Task: estimate the DFT-LDA result for a 2D form of triclinic MnSb2F12 [P-1] (2 layers).
Answer: average electron effective mass 0.73 mₑ

Task: estimate the r2SCAN+D3(BJ) result for monoclinic Bi2InSbTe6 [Pm] (remark: doubtful).
Answer: average electron effective mass 0.22 mₑ

Task: estimate the GGA-PBEsol result for monoclinic MgZn2Al2Si3N8 [Pm].
Answer: average electron effective mass 0.35 mₑ

Task: estimate the PBE+D3(BJ) result for tetragonal Bi3SbO4Br4 [I4mm].
Answer: average electron effective mass 0.39 mₑ

Q: What does GGA-PBE give for tetragonal Ba2SrCaTi4O12 [I4/mmm]?
A: The average electron effective mass is 0.57 mₑ.

Q: What does r2SCAN+rVV10 give for a sheet of Sb4Se3Te3 [P2/m] (1 layer)?
A: The average electron effective mass is 0.13 mₑ.

Q: What does BLYP give for GeSiO4 [P21]?
A: The average electron effective mass is 0.65 mₑ.

Task: estimate the r2SCAN+rVV10 result for rhombohedral BiGaO3 (bismuth gallium oxide) [R32].
Answer: average electron effective mass 0.48 mₑ

Task: estimate the GGA-PBE result for monoclinic Al3InO6 (aluminum indium oxide) [Cm].
Answer: average electron effective mass 0.34 mₑ

Q: What does PBE+D3 give for a 2D form of rhombohedral BiSbTe3 [R3m] (1 layer)?
A: The average electron effective mass is 0.10 mₑ.

Task: estimate the GGA-PBE result for monoclinic InAl2GaO6 (indium aluminum gallium oxide) [Cm].
Answer: average electron effective mass 0.29 mₑ

Q: What does DFT-LDA give for trigonal K2BiAsSnS6 [P3]?
A: The average electron effective mass is 0.65 mₑ.

Q: What does GGA-PBE give for high quartz (silicon dioxide)?
A: The average electron effective mass is 0.52 mₑ.
In experiments on SiO2 (amorphous), the electron mass is 0.5 m_e (film, tunnelling effective mass, thermally grown thin oxide, Fowler-Nordheim tunnelling).

Task: estimate the PBE+D3(BJ) result for a 2D form of γ-indium(II) selenide [R3m] (1 layer).
Answer: average electron effective mass 0.18 mₑ

Q: What does PBE+D3(BJ) give for a 2D form of 2H-tin(IV) sulfide (2 layers)?
A: The average electron effective mass is 0.39 mₑ.

Q: What does PBEsol+D3 give for a sheet of BiSbSe2Te [C2/m] (1 layer)?
A: The average electron effective mass is 0.10 mₑ.

Q: What does GGA-PBE give for AlIn3Ga2N6 [P1]?
A: The average electron effective mass is 0.10 mₑ.

Q: What does r2SCAN+D3(BJ) give for a 2D form of rhombohedral antimony(III) iodide [R-3] (2 layers)?
A: The average electron effective mass is 0.41 mₑ.

Q: What does r2SCAN+D3(BJ) give for monoclinic ZrSn3Se7S [Cm]?
A: The average electron effective mass is 0.48 mₑ.

Q: What does PBE+D3(BJ) give for a 2D form of monoclinic Bi2InSbS2Te4 [Pm] (2 layers)?
A: The average electron effective mass is 0.14 mₑ.

Q: What does GGA-PBE give for a 2D form of In3Al2GaSe6 (indium aluminum gallium selenide)?
A: The average electron effective mass is 0.20 mₑ.

Q: What does r²SCAN give for β-tin(IV) nitride?
A: The average electron effective mass is 0.11 mₑ.

Task: estimate the DFT-LDA result for a 2D form of monoclinic Sn3Ge5S3Se5 [Pm] (1 layer).
Answer: average electron effective mass 0.22 mₑ

Q: What does PBEsol+D3 give for triclinic SnSiS2Se2 [P1] (remark: doubtful)?
A: The average electron effective mass is 0.36 mₑ.